Calculated properties

Task: estimate the transition-state theory on optB88-vdW//r2SCAN+rVV10 (no better than guessing on published processes) result for the initial uptake of bis(ethylcyclopentadienyl)ruthenium after the inhibitor trimethylamine (100 Pa; a layer with a one-molecule gap in each cell wherever it stays) on adsorbate-free Ru(0001) against model SiOCH (methylated a-SiO2, 2.8 Si-bound CH3 and 1.4 OH per square nanometre) (precursor partial pressure 10 Pa) (remark: r2SCAN+rVV10 missed its lab check on sticking probabilities; first steps on ideal surfaces, not a film's selectivity; one patch of a glass that a learned potential made; the slab may have a lower form; this approach missed its lab check on selectivity; uptake on Ru(0001) may be too high; uptake on SiOCH may be too high).
Answer: log10 of the uptake selectivity for Ru(0001) over SiOCH (ratio of rates) at 250 °C 14.7 and log10 of the uptake selectivity for Ru(0001) over SiOCH (ratio of rates) at 350 °C 12.2